First-principles data

DD-PBE0 on HSE06 geometries run on monoclinic HfO2 (space group P21/c), Mo on Hf's site, charge -1, spin 3/2, about C1 symmetry finished: summed spin population Σρ(Hf) = 0.07 electrons, summed spin population Σρ(Mo) = 2.43 electrons, summed spin population Σρ(O) = 0.50 electrons